Computed values

K2SnSeTe (space group P2_1/m)
functional: r²SCAN
E_f: -0.98 eV per atom

K2Pd3Te4 (space group Fmmm), (0 0 1) face, t_film = 13.5 Å
functional: r2SCAN+SOC
remark: doubtful: it includes the strain energy of another functional's geometry
surface energy γ: 0.08 J/m^2

Ca2MgCu3As4 (space group P-4m2), Zn substituting for Cu (4-fold site), 1 in 12
functional: AM05
average DOS within approximately ±0.4 eV of the Fermi level: 0.140 states/eV per atom

HfZrSbAs (space group P63mc), neutral Sb vacancy, 32-atom cell
functional: PBEsol
average DOS within approximately ±0.4 eV of the Fermi level: 0.394 states/eV per atom

Ba5Bi2P (space group P-1), neutral Bi vacancy, 32-atom cell
functional: HSE06
average DOS within approximately ±0.4 eV of the Fermi level: 0.533 states/eV per atom

BaSrPbS4 (space group P2_1/m)
functional: PBEsol
computed bandgap: 1.08 eV

BaPt2Sb2 (space group C2/m), neutral Sb vacancy (4-fold site), 40-atom cell, from the pure elements
functional: rev-vdW-DF2
remark: doubtful: it includes the strain energy of another functional's geometry
formation energy E_f: 1.14 eV

TiRh3, (111) slab, thickness t ≈ 13 Å
functional: PBEsol
average DOS within approximately ±0.2 eV of the Fermi level: 1.024 states/eV per atom

Fe5PtPdNi3 (space group Amm2), (010) surface, 7.2 Å film
functional: BLYP
remark: doubtful: it includes the strain energy of another functional's geometry
surface energy γ: 1.70 J/m^2

MgYNi2Ga2 (space group P-3m1), (10-10) face, t_film = 3.6 Å
functional: SevenNet-l3i5 (machine-learned potential)
surface energy γ: 1.30 J/m^2

Si8Ge5Sn3 (space group P3m1), neutral vacancy on the germanium sublattice (VGe) (site 5 of 5), periodic cell with 64 atoms
functional: GAM
remark: doubtful: the moment doesn't fit the electron count, so bands are partly filled on this k-mesh
computed occupied-unoccupied gap: 0.000 eV

BeZnTe2 (space group Cm), indium substitutional on zinc (InZn) (site 2 of 2), sublattice concentration 1/8
functional: r²SCAN
lattice parameter a: 13.85 Å
b: 4.170 Å
unit-cell edge length c: 7.336 Å
⟨d⟩ from the doped site to its 4 NNs: 2.903 Å
volume change per atom: 2.438 %

Zr3NbC2N2 (space group P-6m2), (11-20) face, t_film = 7.9 Å
functional: HSE06
average DOS within approximately ±0.2 eV of the Fermi level: 0.345 states/eV per atom

AgIn (space group P6/mmm)
functional: LDA
average DOS within approximately ±0.4 eV of the Fermi level: 0.355 states/eV per atom

In3Al4P2As5 (space group Cm)
functional: r²SCAN
polycrystalline shear wave velocity: 3.004 km s⁻¹
Debye temperature from elastic constants: 343.2 K

titanium (space group P6/mmm), substitutional strontium (SrTi) (11-fold site), sublattice concentration 1/36
functional: HSE06
energy of substitution: 3.96 eV

Sc3SnO (space group P4/mbm), (101) surface, 12.7 Å film
functional: r²SCAN
surface energy γ: 1.23 J/m^2

BaIrP (space group Cmce), (001) surface, 11.5 Å film
functional: HSE06
computed bandgap: 0.00 eV

BaMoO4 (space group I41/amd), V substituting for Mo, 1 in 8
functional: vdW-DF-cx
net magnetic moment of the simulation cell (spin only): 1 μ_B
largest local magnetic moment (spin contribution): 0.251 μ_B

monoclinic indium orthoniobate, lutetium substitutional on niobium (LuNb), 25% Lu-doped
functional: r2SCAN+rVV10
net magnetic moment of the simulation cell (spin only): 2 μ_B
largest local magnetic moment (spin contribution): 0.679 μ_B

Sn5O6 (space group P21/c)
functional: HSE06
computed largest gap near E_F: 2.118 eV
computed occupied-unoccupied gap: 2.118 eV

HfNb3O6 (space group R-3), yttrium substitutional on hafnium (YHf), sublattice concentration 1/4
functional: HSE06
computed largest gap near E_F: 1.267 eV
computed occupied-unoccupied gap: 0.700 eV
largest local magnetic moment (spin contribution): 0.166 μ_B

LaRhNiAl2 (space group P4/nmm), (1 0 0) face, t_film = 8.5 Å
functional: r²SCAN
average nearest-neighbour interatomic distance: 2.541 Å
height difference between the highest and lowest nuclei in the film: 6.774 Å
smallest interatomic separation: 2.354 Å

MgZr2In (space group I4/mmm)
functional: HSE06
remark: doubtful: it includes the strain energy of another functional's geometry
E_f: -0.21 eV per atom